Si(110) with adsorbed H covering the rest of the surface, band of the bend of SiH bonded to three Si (mixed with the bend of SiH bonded to Ge and two Si; 2 modes per cell) at the reacting site after the step SiH2Cl2(g) → SiHCl2* + H* (at two bonded surface atoms (bare Ge and bare Ge)), 1.3 nm² cell by r2SCAN+rVV10 (remark: not checked against measurements; this method's intensities are noisy on Si and Ge, and weak ones by twofold or more; the product may have lower forms) → surface-normal component of the infrared intensity per cell 0.8 km/mol
amorphous SiO2 with a surface OH density of 4.1 nm⁻², band of the bend of OH bonded to Si (2 modes per cell) at the reacting site after the step O-H* + Si(nPr)(OMe)3 → O-Si(nPr)(OMe)2* + MeOH, 1.5 nm² cell by PBEsol (remark: not checked against measurements; one small patch, and a learned potential made the glass; the product may have lower forms) → surface-normal component of the infrared intensity per cell 37 km/mol